Computed values

the first intermediate in the aqueous cleavage of the Si-O bond of SiF3-OSiH3 (a cluster model of SiO2) by water (helped by H2SO4), 3 further explicit waters, etchant at 1 mol/L, its parts already together, associative path; at this point: adduct by B3LYP-D4/C-PCM → length of the Si–O bond to the leaving group 1.650 angstrom